Computed values

HfBa₂S₄ (#11)
functional: HISS
calculated widest DOS gap near the Fermi level EF: 3.854 eV
calculated energy separation between the highest filled and lowest empty states: 3.854 eV

GeBi2Te4 (R-3m), Hf substituting for Bi, 1 in 8
functional: rVV10
calculated widest DOS gap near the Fermi level EF: 0.737 eV
calculated energy separation between the highest filled and lowest empty states: 0.000 eV
experimental value: undoped GeBi2Te4 (R-3m): band gap 0.18 eV